Simulation summary

| crystal | space group | theory | formation energy from the elements [eV per atom] |
|---|---|---|---|
| tetragonal Ti2CuGa | P4/mmm | DFT-PBEsol | -0.31 |